- Ni3RhPd (space group P-1): r²SCAN shear elastic modulus 88.0 GPa, Young's modulus 232 GPa, Poisson's ratio ν 0.32, mass density 10.4 g cm⁻³, bulk modulus B 212 GPa, elastic anisotropy index Aᵁ 0.78